compound & functional & valence offset (film less substrate) [eV] & conduction offset (film less substrate) [eV] \\
\hline
Cmcm SnSe(010)/F-43m ZnTe(100) stack & r²SCAN+rVV10 with HSE06 band edges & -0.0228 & -1.57 \\